First-principles data

## alpha-alumina (R-3c), fluorine-on-oxygen substitution adjacent to a hafnium-on-aluminum substitution (F_O–Hf_Al), charge -2
r2SCAN meta-GGA results
Bader charge of Al (one atom 1.9 Å from the defect's centre): 2.00 e
Bader charge of Al (one atom 2.2 Å from the defect's centre): 2.29 e
Bader charge of O (one atom 2.3 Å from the defect's centre): -1.59 e
Bader charge of Al (one atom 2.5 Å from the defect's centre): 2.02 e
Bader charge of O (one atom 2.5 Å from the defect's centre): -1.62 e
Bader charge of O (one atom 2.6 Å from the defect's centre): -1.62 e

## a-In–Ga–Zn–O with cation ratio In:Ga:Zn = 2:3:1, In atom (bonded to 5 O; 3.24 Å from the defect) at an O vacancy holding one H (charge +1; as H on metal; the missing O was bonded to 1 In, 1 Ga and 1 Zn; nearest metals In at 1.7 Å, Zn at 2.1 Å, Ga at 2.4 Å, In at 3.2 Å and In at 3.4 Å)
HSE06 on r²SCAN geometries results
remark: such values missed their lab check, which had only other elements; a learned potential made the glass; includes a lasting rearrangement of the glass
quadrupole coupling C_Q of ¹¹⁵In: -140 MHz

## non-crystalline In-Ga oxide of metal composition In:Ga = 1:5, O atom (of a hydroxyl; neighbours Ga at 1.86 Å (which has 4 O), Ga at 1.96 Å (5 O); H at 0.982 Å; 0.98 Å from the defect) at interstitial H (charge +1; as a hydroxyl; nearest metals Ga at 2.3 Å, Ga at 2.4 Å, Ga at 2.5 Å, Ga at 2.8 Å and Ga at 3.4 Å), 1 eV broadening, energy scale calibrated to ZnO's measured peak
r²SCAN with half a core hole results
remark: not checked against measurements; a learned potential made the glass; includes a lasting rearrangement of the glass
peak cross-section of the O K-edge absorption (1st of 2 peaks): 1.12 Mb
peak cross-section of the O K-edge absorption (2nd of 2 peaks): 1.18 Mb

## bare Ge(100) slab with p(2×2) dimer buckling, Hf atom (bonded to 4 N, and to 2 Ge of the surface) of intact adsorbed Hf(NMe2)4, coverage 0.78 per nm²
r²SCAN ΔSCF on r²SCAN+rVV10 geometries results
remark: not checked against measurements; less sure, as electrons probably drifted into a level that the hole pulls down; less sure for a transition metal in a compound
core-level Hf 4f7/2 binding-energy shift (relative to Hf bonded to 4 N in gaseous Hf(NMe2)4): 0.85 eV
final-state (screening) part of the Hf 4f7/2 shift (relative to Hf bonded to 4 N in gaseous Hf(NMe2)4): -1.93 eV